First-principles data

gadolinium vanadate (I41/a), (001) surface, film 8.5 angstroms in thickness; DFT-r2SCAN; ionization energy 7.44 eV
Ba2SiO2S2 (P21/m), (010) surface, film 6.1 angstroms in thickness; DFT-r2SCAN; ionization energy 5.32 eV
potassium manganese chloride (P21/m), (001) surface, film 8.0 angstroms in thickness; DFT-r2SCAN (remark: not the ground state); ionization energy 5.90 eV
Sn2STe (Pmc21), (010) surface, film 9.2 angstroms in thickness; DFT-PBEsol; ionization energy 4.87 eV
SrPtH4 (Immm), (001) surface, film 10.5 angstroms in thickness; DFT-r2SCAN; ionization energy 6.19 eV
Sb6S2Te7 (C2/m), (110) surface, film 8.2 angstroms in thickness; GAM; ionization energy 4.78 eV
SrCaTi2O6 (I-42m), (100) surface, 10.8 Å film; TPSS; ionization energy 6.23 eV
LuAgTe2 (P-421m), (100) surface, 3.4 Å film; DFT-PBEsol; ionization energy 5.07 eV
La2CrO6 (C2/c), (001) surface, film 16.0 angstroms in thickness; DFT-r2SCAN; ionization energy 5.21 eV
lithium hafnium chloride (R-3), sheet, 2 layers thick; rVV10; ionization energy 8.21 eV
ZrTeS4 (C2/m), sheet, 5 layers thick; rVV10; ionization energy 6.08 eV
tristrontium aluminate (I4/mmm), (101) surface, film 3.7 angstroms in thickness; r2SCAN+D4; ionization energy 5.06 eV
Ca3InN3 (P63/m), (0001) surface, film 10.0 angstroms in thickness; DFT (LDA); ionization energy 4.42 eV
In2GaP2As (I-4m2), (100) surface, film 8.2 angstroms in thickness; DFT (LDA); ionization energy 5.13 eV
BiSb2GaSe6 (Cm), sheet, 3 layers; HSEsol+SOC (remark: doubtful); ionization energy 5.85 eV
TlPS3 (Immm), (110) surface, 5.1 Å film; DFT-PBEsol; ionization energy 5.66 eV
Cd4HgSeTe4 (Imm2), (100) surface, film 9.1 angstroms in thickness; mTASK; ionization energy 5.49 eV
Ba2UCuO6 (I4/m), (100) surface, film 11.4 angstroms in thickness; DFT-HSE06; ionization energy 5.56 eV
In2TeS, neutral Te vacancy in a sheet, 36-atom simulation cell; DFT (LDA) (remark: doubtful); ionization energy 5.96 eV
Cs2KCrBr6 (Fm-3m), (110) surface, film 15.7 angstroms in thickness; HSE12; ionization energy 6.83 eV
Bi2Sb4SeTe8 (Cm), sheet, 1 layer; HSEsol (remark: doubtful); ionization energy 5.36 eV
Sb2SSeTe, neutral S vacancy (site 1 of 2) in a sheet, 20-atom simulation cell; DFT (LDA); ionization energy 4.65 eV
MgHg4STe4 (I-4m2), (100) surface, 6.8 Å film; DFT-PBEsol; ionization energy 5.05 eV
Ca2RhF8 (C2/m), (001) surface, film 8.5 angstroms in thickness; DFT-HSE06; ionization energy 7.79 eV
NaIn2I3 (Immm), (001) surface, 14.3 Å film; DFT-PBEsol; ionization energy 4.91 eV
Ba2MgF6, (100) film, slab thickness of about 8 Å, indexed in the ordered cell, F atoms nearest the surface replaced with H; DFT-r2SCAN; ionization energy 4.94 eV
CeY3S6 (P21/m), (010) surface, film 5.9 angstroms in thickness; DFT-HSE06 (remark: doubtful: this k-mesh is coarse for a metal); ionization energy 5.58 eV
MgZrN2, (001) film, ~11 Å slab cut parallel to {11-20} of the hexagonal parent structure, with Ca occupying the outermost Mg sites; HSEsol; ionization energy 3.55 eV
Mg2Cd3S4Te (R3m), (11-20) surface, film 8.3 angstroms in thickness; HISS; ionization energy 6.50 eV
Sc2In2GaN5 (Immm), (010) surface, film 4.6 angstroms in thickness; r2SCAN+rVV10; ionization energy 4.34 eV
Cd5ZnSe6 (P31m), (10-10) surface, film 12.8 angstroms in thickness; DFT-HSE06; ionization energy 6.32 eV
InAl2NP2 (I-4m2), (100) surface, film 5.6 angstroms in thickness; DFT-r2SCAN; ionization energy 4.75 eV